DFT results

DFT (r2SCAN) predicts that the (211) surface of NiCu3Be4 [Im-3m] (no spin) has a surface energy per unit area of 2.25 J m⁻².
r²SCAN+U predicts that a (310)-oriented surface of spinel MnIn2O4 (remark: may be polar) has a surface energy per unit area of 1.38 J m⁻².
DFT (r2SCAN) gives a (21-31)-oriented surface of Sc3Ni2In3 [P-62m] (no spin) a surface energy per unit area of 1.36 J m⁻².
r²SCAN+U gives a (331)-oriented surface of Ba2NiWO6 [Fm-3m] (remark: may be polar) a surface energy per unit area of 1.22 J m⁻².
r²SCAN+rVV10 predicts that a (103)-oriented surface of CdZnSb4 [P41] (remark: may be polar) has a surface energy per unit area of 0.53 J m⁻².
DFT (r2SCAN) gives a (100)-oriented surface of LaOSe [P21/c] a surface energy per unit area of 0.41 J m⁻².
DFT (r2SCAN) gives a (20-1)-oriented surface of SmAcBe2O5 [C2] a surface energy per unit area of 1.21 J m⁻².
r²SCAN+rVV10 predicts that a (203)-oriented surface of Ba6SrBi3F8 [P4/mmm] (remark: perhaps lowered by a distortion) has a surface energy per unit area of 0.64 J m⁻².